Calculated properties

When a Zn atom (bonded to 4 O; 2.67 Å from the defect) at interstitial H (charge -1; as a hydroxyl; nearest metals In at 2.6 Å, In at 2.6 Å, Zn at 2.7 Å, In at 2.7 Å and In at 2.9 Å) in indium zinc oxide (amorphous, 1 In per 1 Zn) is calculated with DFT-r2SCAN (remark: such values missed their lab check; a learned potential made the glass; it may ionize in a larger cell; metals trap two of the electrons, and in HSE06 such forms are almost never as stable as charge +1), the quadrupole coupling C_Q of ⁶⁷Zn is 23.6 MHz and the field-gradient asymmetry η is 0.32. We ran LAK on r2SCAN geometries on a Zn atom (bonded to 4 O; 3.66 Å from the defect) at interstitial H (charge -1; as H on metal; nearest metals In at 1.7 Å, Ga at 2.9 Å, In at 2.9 Å, Ga at 3.4 Å and Ga at 3.5 Å) in amorphous InGaZnO4 of low density (5.53 g/cm³) (remark: such values missed their lab check; a learned potential made the glass; usually not the lowest form at this charge; includes a lasting rearrangement of the glass) and found that its quadrupole coupling C_Q of ⁶⁷Zn is 17.2 MHz. When a Zn atom (bonded to 4 O; 3.67 Å from the defect) at interstitial H (charge +1; as a hydroxyl; nearest metals Zn at 2.5 Å, Zn at 2.5 Å, Zn at 2.5 Å, Zn at 2.9 Å and Ga at 2.9 Å) in amorphous Ga-Zn oxide (Ga:Zn = 1:2) is calculated with LAK on r2SCAN geometries (remark: such values missed their lab check; a learned potential made the glass), the quadrupole coupling C_Q of ⁶⁷Zn is -23.8 MHz. When a Zn atom (bonded to 4 O; 3.57 Å from the defect) at an O vacancy holding two H (charge 0; as two H on metals; the missing O was bonded to 1 Ga and 3 Zn; nearest metals Ga at 1.9 Å, Zn at 2.0 Å, Zn at 2.0 Å, Zn at 2.3 Å and Ga at 3.4 Å) in amorphous In-Ga-Zn-O (In:Ga:Zn = 1:3:6) is calculated with HSE06 on r2SCAN geometries (remark: such values missed their lab check; a learned potential made the glass), the quadrupole coupling C_Q of ⁶⁷Zn is -17.6 MHz. We ran HSE06 on r2SCAN geometries on a Zn atom (bonded to 4 O and 1 H; to 4 O without the defect; 1.87 Å from the defect) at interstitial H (charge -1; as H on metal; nearest metals In at 1.8 Å, Zn at 1.9 Å, Zn at 1.9 Å, Zn at 2.3 Å and Ga at 3.2 Å) in amorphous In-Ga-Zn-O (In:Ga:Zn = 2:1:1) (remark: such values missed their lab check; a learned potential made the glass; usually not the lowest form at this charge) and found that its quadrupole coupling C_Q of ⁶⁷Zn is 21.5 MHz. When a Zn atom (bonded to 4 O; to 5 O without the defect; 2.31 Å from the defect) at an O vacancy holding one H (charge -1; as H on metal; the missing O was bonded to 3 In and 1 Zn; nearest metals In at 2.2 Å, In at 2.2 Å, Zn at 2.3 Å, In at 2.3 Å and Ga at 3.2 Å) in amorphous In-Ga-Zn-O (In:Ga:Zn = 4:2:3) is calculated with HSE06 on r2SCAN geometries (remark: such values missed their lab check; a learned potential made the glass; it may ionize in a larger cell; metals trap two of the electrons, and in HSE06 such forms are almost never as stable as charge +1), the quadrupole coupling C_Q of ⁶⁷Zn is -23.2 MHz. When a Zn atom (neighbours O at 1.96, 1.98, 2.06 and 2.06 Å; nearest metal Zn at 3.08 Å; 2.13 Å from the defect) at an O vacancy (charge +2; the missing O was bonded to 1 In, 1 Ga and 2 Zn; nearest metals Zn at 1.7 Å, Zn at 2.1 Å, Ga at 2.3 Å, In at 2.7 Å and Zn at 3.1 Å) in amorphous In-Ga-Zn-O (In:Ga:Zn = 1:1:4) is calculated with HSE06 on r2SCAN geometries (remark: such values missed their lab check; a learned potential made the glass), the quadrupole coupling C_Q of ⁶⁷Zn is 26.3 MHz and the field-gradient asymmetry η is 0.24. We ran HSE06 on r2SCAN geometries on a Zn atom (bonded to 4 O; 2.43 Å from the defect) at interstitial H (charge +1; as a hydroxyl; nearest metals Zn at 2.4 Å, In at 2.5 Å, In at 2.6 Å, In at 2.7 Å and In at 2.7 Å) in amorphous In-Ga-Zn oxide (In:Ga:Zn = 4:1:1) (remark: such values missed their lab check; a learned potential made the glass) and found that its quadrupole coupling C_Q of ⁶⁷Zn is -18.3 MHz. We ran LAK on r2SCAN geometries on a Zn atom (bonded to 4 O at 1.94 to 1.99 Å) in amorphous In-Ga-Zn-O (In:Ga:Zn = 3:1:2) (defect-free, quenched sample 3) (remark: such values missed their lab check; a learned potential made the glass) and found that its quadrupole coupling C_Q of ⁶⁷Zn is -8.3 MHz. We ran DFT-r2SCAN on a Zn atom (bonded to 5 O; 3.58 Å from the defect) at interstitial H (charge -1; as a hydroxyl; nearest metals Zn at 2.5 Å, In at 2.6 Å, In at 2.6 Å, Zn at 2.9 Å and Ga at 3.0 Å) in amorphous In-Ga-Zn-O (In:Ga:Zn = 2:2:1) (remark: such values missed their lab check; a learned potential made the glass; metals trap two of the electrons, and in HSE06 such forms are almost never as stable as charge +1; includes a lasting rearrangement of the glass; the sign means little, as η is near 1) and found that its quadrupole coupling C_Q of ⁶⁷Zn is -19.6 MHz and its field-gradient asymmetry η is 0.93. When a Zn atom (neighbours O at 1.93, 1.95, 2.03 and 2.05 Å; nearest metal Zn at 2.55 Å; 1.83 Å from the defect) at an O vacancy (charge +2; the missing O was bonded to 2 In and 2 Zn; nearest metals Zn at 1.8 Å, Zn at 2.4 Å, In at 2.6 Å, Zn at 2.6 Å and In at 2.7 Å) in indium zinc oxide (amorphous, 1 In per 3 Zn) is calculated with LAK on r2SCAN geometries (remark: such values missed their lab check; a learned potential made the glass), the quadrupole coupling C_Q of ⁶⁷Zn is 18.1 MHz and the field-gradient asymmetry η is 0.41. We ran DFT-r2SCAN on a Zn atom (bonded to 4 O; 2.98 Å from the defect) at an O vacancy (charge +2; the missing O was bonded to 2 In and 2 Zn; nearest metals In at 2.4 Å, Zn at 2.5 Å, Zn at 2.5 Å, In at 2.7 Å and Zn at 3.0 Å) in amorphous In-Ga-Zn oxide (In:Ga:Zn = 5:1:3) (remark: such values missed their lab check; a learned potential made the glass) and found that its quadrupole coupling C_Q of ⁶⁷Zn is 15.3 MHz and its field-gradient asymmetry η is 0.23. When a Zn atom (bonded to 4 O; 3.52 Å from the defect) at an O vacancy holding two H (charge 0; as two H on metals; the missing O was bonded to 2 In and 1 Ga; nearest metals In at 1.8 Å, Ga at 1.8 Å, In at 2.3 Å, Ga at 3.1 Å and Ga at 3.2 Å) in amorphous In-Ga-Zn-O (In:Ga:Zn = 1:3:2) is calculated with HSE06 on r2SCAN geometries (remark: such values missed their lab check; a learned potential made the glass), the quadrupole coupling C_Q of ⁶⁷Zn is 16.0 MHz. When a Zn atom (bonded to 4 O; 3.97 Å from the defect) at an O vacancy holding one H (charge -1; as H on metal; the missing O was bonded to 2 In and 2 Zn; nearest metals Zn at 1.8 Å, In at 2.0 Å, Zn at 2.3 Å, In at 2.7 Å and In at 3.7 Å) in amorphous In-Ga-Zn-O (In:Ga:Zn = 5:1:6) is calculated with LAK on r2SCAN geometries (remark: such values missed their lab check; a learned potential made the glass; it may ionize in a larger cell; metals trap two of the electrons, and in HSE06 such forms are almost never as stable as charge +1), the quadrupole coupling C_Q of ⁶⁷Zn is -22.9 MHz. When a Zn atom (bonded to 4 O; 3.91 Å from the defect) at an O vacancy (charge 0; the missing O was bonded to 3 Ga; nearest metals Ga at 1.5 Å, Ga at 1.7 Å, Ga at 2.3 Å, Ga at 3.1 Å and Zn at 3.1 Å) in amorphous In-Ga-Zn-O (In:Ga:Zn = 1:4:1) is calculated with DFT-r2SCAN (remark: such values missed their lab check; a learned potential made the glass), the quadrupole coupling C_Q of ⁶⁷Zn is 45.3 MHz and the field-gradient asymmetry η is 0.18. We ran r2SCAN with semicore states on a Zn atom (bonded to 5 O at 1.98 to 2.35 Å) in indium zinc oxide (amorphous, 5 In per 1 Zn) (defect-free, quenched sample 1) (remark: such values missed their lab check; a learned potential made the glass) and found that its quadrupole coupling C_Q of ⁶⁷Zn is -16.0 MHz.